DFT results

Compound & Space group & System & Theory & Remark & Result & observed \\
\hline
ZrTiN$_2$ & P4/mmm, tetragonal & biaxially strained by +1.2% in the (001) plane & GGA-PBE & - & density of states within about 0.2 eV of the Fermi level 0.441 states/eV per atom; mean Fermi velocity 6.973 10⁵ m/s; energy relative to the unstrained cell 4.983 meV/atom; mean in-plane stress, positive in tension 6.244 GPa & - \\
MgSr$_2$TeO$_6$ & P4/mmm, tetragonal & at a pressure of 6 GPa & r²SCAN & - & volume 12.3 Å³/atom & - \\
CdRhGe3 & I4mm & - & GGA-PBEsol & - & density of states within about 0.2 eV of the Fermi level 0.361 states/eV per atom; Drude plasma energy (mean over directions) 5.472 eV; Drude plasma energy (in the basal plane) 6.239 eV; Drude plasma energy (along c) 3.462 eV; resistivity times mean free path, ρλ (mean over directions) 13.58 10⁻¹⁶ Ω m²; resistivity times mean free path, ρλ (in the basal plane) 10.70 10⁻¹⁶ Ω m² & - \\
CaF2-type cobalt disilicide & - & +2.4% [111] uniaxial strain & r²SCAN & without LO-TO splitting & highest zone-center phonon 346 cm-1 & - \\
WTeMo2O12 & Cm & -1.5% biaxial strain in the (001) plane & PET-MAD-S 1.6 (machine-learned potential) & - & energy relative to the unstrained cell 7.685 meV/atom; mean in-plane stress, positive in tension -6.110 GPa & - \\
NaLaPb$_2$O$_6$ & I$\bar{4}$2m, tetragonal & - & SevenNet-l3i5+D3(BJ) (machine-learned potential) & - & lowest optical phonon at the zone centre (negative if imaginary) -162.0 cm⁻¹ & - \\
Zr$_2$InC MAX phase & P6$_3$/mmc, hexagonal & biaxially strained by +1% in the (0001) plane & DFT-LDA & doubtful: the average over energy may be far from the value at the Fermi level itself, and can even change the other way & density of states within about 0.2 eV of the Fermi level 0.291 states/eV per atom & - \\
Ge$_2$Si$_9$C & P3m1, trigonal & - & GGA-PBEsol & - & density of states within about 0.4 eV of the Fermi level 0.085 states/eV per atom & - \\
BC$_2$N & P222$_1$, orthorhombic & +2% uniaxial deformation along [001], cell otherwise fixed & GW (G0W0@PBE) & - & calculated band gap 3.67 eV & unstrained BC2N (phase not stated): band gap = 2.0 eV \\
CrPO5 & P4/n & - & MACE-MPA-0 (machine-learned potential) & doubtful: it relaxed to a cell whose proportions differ from the given one's by over 8%; without LO-TO splitting & highest zone-center phonon 974 cm-1 & - \\
CdHgSe$_2$ & P3m1, trigonal & +1.5% [1$\bar{1}$00] uniaxial strain & PET-OMat-S (machine-learned potential) & - & lowest optical phonon at the zone centre (negative if imaginary) 27.96 cm⁻¹ & - \\
Nb$_3$MoRu$_4$ & Pmmm, orthorhombic & - & GGA-PBEsol & - & volume 15.2 Å³/atom & - \\
Ga3AlP4 & Amm2 & - & GGA-PBEsol & doubtful & electron effective mass 0.41 m_e & - \\
InCu$_3$O$_2$ & R$\bar{3}$m, rhombohedral & biaxially strained by +1.2% in the (0001) plane & GGA-PBEsol & - & lowest optical phonon at the zone centre (negative if imaginary) 73.72 cm⁻¹ & - \\
hexagonal close-packed nickel & - & - & r²SCAN & - & magnetic moment 0.70 μB/atom & Ni (Fm-3m): saturation moment per atom = 0.606 μB (extrapolated to 0 K) \\
HfGeSi & C2/c, monoclinic & - & GGA-PBEsol & - & density of states within about 0.2 eV of the Fermi level 0.308 states/eV per atom & - \\